First-principles data

Task: estimate the DFT-PBEsol result for the densely packed step exposing a triangular microfacet (step B) on the (111) facet of NiSi2 (fluorite structure, unreconstructed, terrace ending in a whole Si-Ni-Si layer, one layer high, from the vicinal (110) surface with terraces 4.4 Å wide, second lowest-energy edge termination in PBEsol at midway chemical potentials, whose least coordinated atom is Ni with 4 neighbours, with 1 fewer Si atom per period than the crystal and its terraces would have) (remark: the same calculation in r2SCAN+rVV10 missed its lab check).
Answer: step-edge formation energy per repeat (Δμ at the centre of the window between the elemental limits) 1345 meV, step energy per unit length at chemical potentials midway between the pure-element limits 352.8 meV/Å, step formation energy per period in the Ni-rich limit (μ_Ni of pure Ni) 1007 meV and step formation energy per period in the Si-rich limit (μ_Si of pure Si) 1683 meV

Task: estimate the r2SCAN+rVV10 on rescaled PBEsol geometries result for the open ledge with line direction [1-100] on the (0001)-oriented surface of hexagonal Ru (P6_3/mmc) (unreconstructed monatomic steps, vicinal (1 1 -2 14) surface, terrace width 9.4 Å, averaged over the two alternating steps) (remark: this method missed its lab check).
Answer: ledge formation energy per edge repeat unit 1211 meV and step formation energy β per unit length 258.9 meV/Å

Q: What does DFT-PBEsol give for the surface step with line direction [001] on the (110) plane of WSi2 (C11b structure, unreconstructed, one layer high, from the vicinal (530) surface with terraces 9.1 Å wide) (remark: the same calculation in r2SCAN+rVV10 missed its lab check)?
A: The ledge formation energy per edge repeat unit is 1121 meV and the step formation energy β per unit length is 143.3 meV/Å.

Q: What does LDA on rescaled PBEsol geometries give for the step along [001] on the (110) surface of Mo (Im-3m) (unreconstructed, one layer high, from the vicinal (210) surface with terraces 6.6 Å wide) (remark: the same calculation in r2SCAN+rVV10 missed its lab check)?
A: The ledge formation energy per edge repeat unit is 700 meV and the step formation energy β per unit length is 224.8 meV/Å.

Q: What does r2SCAN+rVV10 on rescaled PBEsol geometries give for the step along [010] on the (100) surface of Al (Fm-3m) (unreconstructed, one layer high, from the vicinal (401) surface with terraces 8.0 Å wide) (remark: this method missed its lab check; not converged with the slab's thickness or the k-mesh)?
A: The ledge formation energy per edge repeat unit is 247 meV and the step formation energy β per unit length is 62.1 meV/Å.

Q: What does DFT-PBEsol give for the B step (close-packed, with a triangular microfacet) on the N-ended (111) surface of TiN (Fm-3m) (unreconstructed, one layer high, from the vicinal (553) surface with terraces 11.2 Å wide, second lowest-energy edge termination in PBEsol at midway chemical potentials, whose least coordinated atom is N with 2 neighbours, with 0.33 more N atoms per period than the crystal and its terraces would have) (remark: the same calculation in r2SCAN+rVV10 missed its lab check; may include a rearrangement that the flat terrace's cell can't make; the unreconstructed terrace may be unstable against steps)?
A: The step-edge formation energy per repeat (Δμ at the centre of the window between the elemental limits) is 2254 meV, the step energy per unit length at chemical potentials midway between the pure-element limits is 757.0 meV/Å, the step formation energy per period in the Ti-rich limit (μ_Ti of pure Ti) is 2902 meV and the step formation energy per period in the N-rich limit (μ_N of pure N) is 1606 meV.

Q: What does RPBE on rescaled PBEsol geometries give for the densely packed step exposing a triangular microfacet (step B) on the (111) facet of Al3Sc (L12 structure, unreconstructed, one layer high, from the vicinal (221) surface with terraces 8.3 Å wide, lowest-energy edge termination in PBEsol at midway chemical potentials, whose least coordinated atom is Sc with 7 neighbours, with 0.33 more Sc atoms per period than the crystal and its terraces would have) (remark: the same calculation in r2SCAN+rVV10 missed its lab check)?
A: The step-edge formation energy per repeat (Δμ at the centre of the window between the elemental limits) is 536 meV, the step energy per unit length at chemical potentials midway between the pure-element limits is 91.6 meV/Å, the step formation energy per period in the Al-rich limit (μ_Al of pure Al) is 825 meV and the step formation energy per period in the Sc-rich limit (μ_Sc of pure Sc) is 246 meV.

Q: What does LDA on rescaled PBEsol geometries give for the surface step with line direction [1-11] on the (110) plane of cubic NiAl (Pm-3m) (one atomic layer in height, derived from (4 3 -1) without reconstruction, steps separated by terraces of width 8.2 Å) (remark: the same calculation in r2SCAN+rVV10 missed its lab check)?
A: The ledge formation energy per edge repeat unit is 708 meV and the step formation energy β per unit length is 144.1 meV/Å.

Q: What does r2SCAN+rVV10 on rescaled PBEsol geometries give for the {100}-microfaceted close-packed step (A step) on the (111) surface of cubic Rh (Fm-3m) (one atomic layer in height, derived from (335) without reconstruction, steps separated by terraces of width 8.5 Å) (remark: this method missed its lab check)?
A: The ledge formation energy per edge repeat unit is 559 meV and the step formation energy β per unit length is 208.3 meV/Å.

Q: What does LDA on rescaled PBEsol geometries give for the surface step with line direction [1-10] on the (110) plane of cubic RuAl (Pm-3m) (stepped (4 4 -1) surface, 11.9 Å terraces separated by unreconstructed monolayer-high steps, edge termination favored by PBEsol at the middle of the chemical potential range, least coordinated site Al with 7 neighbors, 0.5 Al atoms per period above the bulk-plus-terrace count) (remark: the same calculation in r2SCAN+rVV10 missed its lab check; not converged with the slab's thickness or the k-mesh)?
A: The step-edge formation energy per repeat (Δμ at the centre of the window between the elemental limits) is 119 meV, the step energy per unit length at chemical potentials midway between the pure-element limits is 28.3 meV/Å, the step formation energy per period in the Ru-rich limit (μ_Ru of pure Ru) is 433 meV and the step formation energy per period in the Al-rich limit (μ_Al of pure Al) is -195 meV.

Q: What does LDA on rescaled PBEsol geometries give for the {100}-microfaceted close-packed step (A step) on the (111) surface of CoSi2 (fluorite phase, monolayer step from vicinal (335), unreconstructed 11.9 Å terraces topped by an intact Si-Co-Si triple layer, PBEsol-preferred edge termination at the middle of the chemical potential range, its most undercoordinated atom Si with 5 neighbors, 1 extra Si per repeat unit beyond bulk and terraces) (remark: the same calculation in r2SCAN+rVV10 missed its lab check)?
A: The step-edge formation energy per repeat (Δμ at the centre of the window between the elemental limits) is 859 meV, the step energy per unit length at chemical potentials midway between the pure-element limits is 229.8 meV/Å, the step formation energy per period in the Co-rich limit (μ_Co of pure Co) is 1321 meV and the step formation energy per period in the Si-rich limit (μ_Si of pure Si) is 397 meV.

Q: What does LDA on rescaled PBEsol geometries give for the surface step with line direction [1-11] on the (110) plane of cubic W (Im-3m) (one atomic layer in height, derived from (4 3 -1) without reconstruction, steps separated by terraces of width 9.0 Å) (remark: the same calculation in r2SCAN+rVV10 missed its lab check)?
A: The ledge formation energy per edge repeat unit is 548 meV and the step formation energy β per unit length is 201.2 meV/Å.

Task: estimate the r2SCAN+rVV10 on rescaled PBEsol geometries result for the densely packed step exposing a triangular microfacet (step B) on the (111) facet of cubic Cu (Fm-3m) (one atomic layer in height, derived from (221) without reconstruction, steps separated by terraces of width 7.3 Å) (remark: this method missed its lab check).
Answer: ledge formation energy per edge repeat unit 313 meV and step formation energy β per unit length 124.1 meV/Å

Q: What does LDA on rescaled PBEsol geometries give for the surface step with line direction [010] on the (100) plane of cubic Ir (Fm-3m) (one atomic layer in height, derived from (701) without reconstruction, steps separated by terraces of width 13.4 Å) (remark: the same calculation in r2SCAN+rVV10 missed its lab check)?
A: The ledge formation energy per edge repeat unit is 563 meV and the step formation energy β per unit length is 147.1 meV/Å.

Q: What does DFT-PBEsol give for the surface step with line direction [3-31] on the (110) plane of MoSi2 (C11b structure, unreconstructed, one layer high, from the vicinal (4 3 -3) surface with terraces 7.9 Å wide) (remark: the same calculation in r2SCAN+rVV10 missed its lab check)?
A: The ledge formation energy per edge repeat unit is 1119 meV and the step formation energy β per unit length is 143.1 meV/Å.